DFT results

| compound | symmetry | system | method | remark | result |
|---|---|---|---|---|---|
| titanium dioxide-II | - | Ag on the Ti site (Ag_{Ti}), on 1 of 8 sublattice sites | r2SCAN+rVV10 | - | net magnetic moment of the simulation cell (spin only) 1 μ_B; maximum local spin moment 0.351 μ_B |
| orpiment (As2S3) | P21/c | Cd substituting for As (site 2 of 2), 1 in 16 | LDA | - | net magnetic moment of the simulation cell (spin only) 0.940 μ_B; maximum local spin moment 0.175 μ_B |
| trigonal ordered Sn0.1875Ge0.75Si0.0625 | #156 | Al on the Sn site (Al_{Sn}) (site 2 of 3), on 1 of 9 sublattice sites | GGA-PBEsol | doubtful | net magnetic moment of the simulation cell (spin only) 0.218 μ_B; maximum local spin moment 0.017 μ_B |
| trigonal potassium bismuth sulfide (KBiS2) | #164 | neutral antisite Bi on the S sublattice (Bi_{S}), 36-atom host supercell | r²SCAN | doubtful | net magnetic moment of the simulation cell (spin only) 0.999 μ_B |
| monoclinic ScBiSb2Te6 | #8 | neutral Sb vacancy defect (Vac_{Sb}) (site 1 of 2), 30-atom host supercell | r2SCAN+D3(BJ) | doubtful | net magnetic moment of the simulation cell (spin only) 1.005 μ_B; maximum local spin moment 0.122 μ_B |
| Na2TlFeO4 | P2/m | Sn substituting for Tl, 1 in 4 | GGA-PBEsol | doubtful | net magnetic moment of the simulation cell (spin only) 0.000 μ_B; maximum local spin moment 3.738 μ_B |
| orthorhombic ordered In0.25Ga0.25Al0.5N | #38 | neutral In vacancy defect (Vac_{In}), 32-atom host supercell | LDA | - | net magnetic moment of the simulation cell (spin only) 3 μ_B; maximum local spin moment 0.761 μ_B |
| MgAgAs-type TiPtGe | - | vanadium on the Ti site, on 1 of 8 sublattice sites | LAK | - | net magnetic moment of the simulation cell (spin only) 1 μ_B; maximum local spin moment 1.517 μ_B |
| orthorhombic Ga5AlAs2Sb4 | #25 | neutral antisite As on the Ga sublattice (As_{Ga}) (site 1 of 5), 24-atom host supercell | rev-vdW-DF2+U | - | net magnetic moment of the simulation cell (spin only) 0.001 μ_B; maximum local spin moment 0.000 μ_B |
| rhombohedral Li2SiTeO6 | #146 | Ta on the Te site (Ta_{Te}), on 1 of 7 sublattice sites | SCAN | - | net magnetic moment of the simulation cell (spin only) 1 μ_B; maximum local spin moment 0.137 μ_B |
| 2H-silicon carbide | - | Ir on the Si site (Ir_{Si}), 2.78% Ir doping | r2SCAN+D3(BJ)-ATM | doubtful | net magnetic moment of the simulation cell (spin only) 1 μ_B; maximum local spin moment 0.283 μ_B |
| Mg2SiO4 | Fd-3m | Mn substituting for Mg, 1 in 16 | r2SCAN+rVV10 | - | net magnetic moment of the simulation cell (spin only) 5 μ_B; maximum local spin moment 4.310 μ_B |